Relaxed structures from a DFT study of the aqueous cleavage of the Si-O bond of Si(OH)3-OB(OH)3⁻ (a cluster model of borosilicate glass) by H3PO4 with H3O⁺; 3 further explicit waters, its parts already together

They can include metastable forms and fragments. Learned potentials proposed many of the starting structures.

The reactants' complex (1 B, 18 H, 15 O, 1 P and 1 Si atoms, singlet), relaxed in B3LYP-D4 in a continuum of water:
36
pbc="F F F"
O 1.551 -3.024 -0.141
B 0.634 -1.948 -0.337
O 1.444 -0.744 -0.973
O 0.123 -1.489 0.97
O -0.436 -2.226 -1.252
Si -1.729 -1.635 -2.006
O -2.798 -1.048 -0.889
O -2.404 -2.785 -2.954
O -1.409 -0.424 -3.054
O -0.964 3.247 0.25
P -1.014 1.73 -0.065
O -2.553 1.479 -0.24
O -0.525 0.991 1.24
O -0.218 1.282 -1.255
O 3.394 0.031 0.548
O 2.051 1.908 2.035
O -2.477 -2.229 1.466
O 1.343 4.204 0.726
H 1.831 -3.411 -0.981
H 2.231 -0.453 -0.399
H 0.764 -1.665 1.676
H -2.795 -1.498 0.006
H -2.632 -3.64 -2.56
H -0.987 0.353 -2.625
H -0.025 3.658 0.408
H -2.759 0.527 -0.511
H -0.283 0 1.122
H 3.001 0.738 1.117
H 4.11 0.461 0.055
H 1.757 3.45 1.216
H 1.137 1.563 1.952
H 2.231 1.953 2.987
H -2.831 -1.716 2.209
H -1.511 -2.027 1.447
H 1.872 4.314 -0.08
H 0.874 0.072 -1.108

The products' complex (1 B, 18 H, 15 O, 1 P and 1 Si atoms, singlet), relaxed in B3LYP-D4 in a continuum of water:
36
pbc="F F F"
O 0.351 -2.146 0.014
B -1.129 -2.659 -0.139
O -1.466 -2.586 -1.546
O -1.065 -3.985 0.426
O -2.029 -1.756 0.569
Si -0.774 1.655 -0.165
O -2.017 0.852 0.474
O -0.515 1.306 -1.73
O -0.941 3.26 0.114
O 2.845 0.934 1.685
P 1.314 0.713 1.893
O 0.918 -0.706 2.108
O 0.907 1.609 3.1
O 0.653 1.322 0.602
O -2.112 -0.364 -2.906
O 0.387 4.046 2.466
O 3.747 -0.153 -0.453
O 1.444 -0.653 -1.869
H 0.709 -1.608 -0.755
H -0.991 -3.247 -2.07
H -1.943 -4.392 0.446
H -2.02 -0.157 0.466
H -1.188 0.715 -2.205
H -1.705 3.743 -0.236
H 3.236 0.48 0.848
H -2.04 -1.953 1.516
H 0.732 2.601 2.898
H -3.054 -0.193 -2.76
H -1.911 -1.201 -2.404
H 0.548 -1.623 0.856
H -0.148 3.935 1.648
H -0.202 4.48 3.103
H 4.157 -1.015 -0.279
H 2.955 -0.347 -1.013
H 1.503 -1.033 -2.759
H 0.844 0.126 -1.944

An intermediate (1 B, 18 H, 15 O, 1 P and 1 Si atoms, singlet), relaxed in B3LYP-D4 in a continuum of water:
36
pbc="F F F"
O -1.896 1.538 -1.181
B -1.699 1.422 0.253
O -3.149 0.999 0.824
O -1.34 2.664 0.855
O -0.792 0.341 0.556
Si -0.788 -1.314 0.352
O -0.559 -2.285 1.71
O -2.558 -1.365 0.501
O -0.806 -1.995 -1.189
O 3.214 -1.077 1.384
P 2.215 -0.381 0.389
O 2.935 -0.02 -0.872
O 1.665 0.903 1.143
O 1.017 -1.314 0.183
O 1.767 -2.354 3.133
O 2.264 2.475 -1.759
O 1.022 -0.838 -2.872
O 0.099 1.529 -2.776
H -2.486 2.27 -1.413
H -3.145 -0.036 0.757
H -1.089 2.564 1.784
H -1.377 -2.509 2.177
H -3.031 -2.201 0.391
H -1.691 -2.122 -1.559
H -3.257 1.231 1.763
H 1.795 -0.68 -2.288
H 0.667 0.924 1.019
H 1.627 -1.863 3.957
H 2.726 -1.564 2.133
H 0.891 -2.343 2.668
H 2.598 1.612 -1.403
H 2.142 3.041 -0.981
H 0.419 0.544 -2.869
H 0.389 -1.346 -2.306
H 0.898 2.008 -2.349
H -0.689 1.542 -2.114

An intermediate (1 B, 18 H, 15 O, 1 P and 1 Si atoms, singlet), relaxed in B3LYP-D4 in a continuum of water:
36
pbc="F F F"
O -0.134 -2.303 -0.922
B -1.518 -1.63 -0.427
O -2.356 -1.576 -1.588
O -2.025 -2.488 0.599
O -1.157 -0.297 0.054
Si -1.271 1.236 -0.602
O -2.818 1.076 -1.326
O -0.427 1.497 -2.04
O -1.781 2.518 0.359
O 2.744 0.861 1.073
P 1.257 1.138 1.382
O 0.577 -0.183 1.907
O 1.31 2.181 2.528
O 0.463 1.614 0.188
O 1.632 -2.669 1.03
O -0.77 3.615 2.582
O 3.191 -0.989 -0.553
O 1.245 -0.614 -2.446
H 0.372 -1.719 -1.562
H -2.778 -2.425 -1.777
H -1.533 -2.404 1.428
H -2.968 0.157 -1.621
H -1.029 1.511 -2.799
H -2.73 2.683 0.251
H 2.946 0.092 0.375
H -0.195 -0.388 1.261
H 0.473 2.799 2.601
H 1.389 -1.961 1.658
H 1.702 -3.488 1.545
H 0.497 -2.511 -0.174
H -0.567 4.551 2.423
H -1.19 3.282 1.742
H 2.809 -1.754 -0.07
H 2.568 -0.836 -1.305
H 1.36 -0.797 -3.391
H 0.71 0.22 -2.382

An intermediate (1 B, 18 H, 15 O, 1 P and 1 Si atoms, singlet), relaxed in B3LYP-D4 in a continuum of water:
36
pbc="F F F"
O 0.041 -2.485 -1.212
B -1.381 -1.937 -0.704
O -2.172 -1.674 -1.851
O -1.889 -2.921 0.194
O -1.066 -0.698 0.062
Si -1.264 1.25 -0.189
O -2.678 1.116 0.661
O -1.163 0.909 -1.822
O -1.355 2.958 -0.305
O 2.561 0.957 1.353
P 1.064 0.856 1.779
O 0.641 -0.52 2.188
O 0.873 1.913 2.909
O 0.235 1.365 0.557
O 1.716 -2.641 0.819
O -0.303 4.01 2.01
O 3.131 -0.663 -0.537
O 1.155 -0.46 -2.502
H 0.5 -1.809 -1.795
H -1.945 -0.805 -2.224
H -2.114 -3.743 -0.263
H -2.942 0.212 0.884
H -1.292 1.681 -2.395
H -2.228 3.314 -0.525
H 2.826 0.322 0.578
H -0.559 -0.883 0.885
H 0.413 2.785 2.603
H 1.365 -1.972 1.456
H 1.894 -3.45 1.323
H 0.667 -2.65 -0.442
H -0.728 3.708 1.165
H -1.033 4.306 2.576
H 2.819 -1.5 -0.13
H 2.495 -0.504 -1.272
H 1.335 -0.487 -3.454
H 0.381 0.139 -2.381

An intermediate (1 B, 18 H, 15 O, 1 P and 1 Si atoms, singlet), relaxed in B3LYP-D4 in a continuum of water:
36
pbc="F F F"
O 0.054 -2.117 -1.203
B -1.334 -1.516 -0.798
O -2.017 -1.2 -2.043
O -1.916 -2.551 0.003
O -1.1 -0.283 -0.042
Si -0.942 1.336 -0.302
O -1.914 2.375 0.507
O -0.068 1.802 -1.642
O -2.524 1.238 -1.588
O 2.597 0.652 1.761
P 1.067 0.872 1.996
O 0.387 -0.566 2.083
O 0.862 1.665 3.238
O 0.471 1.519 0.72
O 1.571 -2.805 0.835
O -1.07 3.543 2.806
O 3.288 -0.851 -0.19
O 1.595 -0.285 -2.301
H 0.635 -1.464 -1.704
H -2.471 -1.964 -2.425
H -2.693 -2.225 0.478
H -1.558 2.812 1.324
H -0.595 1.986 -2.434
H -2.565 0.288 -1.921
H 2.867 0.074 0.951
H -0.276 -0.66 1.331
H -0.335 2.927 3.048
H 1.576 -3.705 1.197
H 1.252 -2.215 1.547
H 0.598 -2.447 -0.422
H -3.371 1.433 -1.156
H -0.641 4.398 2.652
H 2.877 -1.693 0.099
H 2.777 -0.598 -0.994
H 1.086 0.551 -2.169
H 1.827 -0.324 -3.242

An intermediate (1 B, 18 H, 15 O, 1 P and 1 Si atoms, singlet), relaxed in B3LYP-D4 in a continuum of water:
36
pbc="F F F"
O 0.052 -2.27 -1.271
B -1.339 -1.873 -0.741
O -2.151 -1.412 -1.833
O -1.767 -3.015 -0.006
O -1.167 -0.668 0.16
Si -1.147 1.181 -0.102
O -1.264 1.06 -1.734
O -2.465 1.379 0.869
O -1.036 3.039 -0.276
O 2.609 0.771 1.521
P 1.075 0.749 1.902
O 0.577 -0.667 2.128
O 0.847 1.74 3.003
O 0.367 1.277 0.568
O 1.688 -2.652 0.688
O -0.236 4.004 1.958
O 3.188 -0.661 -0.583
O 1.181 -0.25 -2.532
H 0.491 -1.548 -1.82
H -2.268 -2.078 -2.525
H -2.636 -2.871 0.394
H -1.64 0.192 -2.033
H -2.861 0.558 1.198
H -1.814 3.498 -0.634
H 2.851 0.232 0.696
H -0.606 -0.879 0.964
H 0.161 3.218 2.423
H 1.324 -1.998 1.343
H 1.739 -3.511 1.134
H 0.7 -2.513 -0.521
H -0.757 3.503 0.603
H -0.962 4.304 2.526
H 2.857 -1.517 -0.241
H 2.552 -0.426 -1.293
H 1.377 -0.329 -3.479
H 0.484 0.433 -2.453
